First-principles data

formula & symmetry & theory & width of hyperbolic range [eV] & mean interband ε2 from 800 to 2500 nm \\
\hline
AlNi₂Y & P6₃/mmc, #194 & r²SCAN & 0.00 & 25 \\
In₄Mg₂Sr & I4/mmm, #139 & r²SCAN & 0.00 & 52 \\
Cu₂RuMg₈ & Immm, #71 & r²SCAN & 0.00 & 44 \\
Mo₃Nb₂Ta₂ & R3̄m, #166 & r²SCAN & 0.00 & 31 \\
Sn₇YLa₂ & Cmmm, #65 & r²SCAN & 0.00 & 48 \\
Ga₂Co₃Ca & P6/mmm, #191 & r²SCAN & 0.00 & 36 \\
PtTe₅ & P2/m, #10 & r2SCAN+rVV10 & 0.00 & 55 \\
Zn₂Pd₂ScLa & P3̄m1, #164 & r²SCAN & 0.00 & 42 \\
Al₄La₃Ge₂ & C2/m, #12 & r²SCAN & 0.00 & 25 \\
AlZnSb₂ & I4̄2d, #122 & r2SCAN+rVV10 & 0.00 & 11 \\
Zn₂RuZr₃ & P3̄m1, #164 & r²SCAN & 0.00 & 43 \\
SnGa₂Ag₅ & Immm, #71 & r²SCAN & 0.00 & 59 \\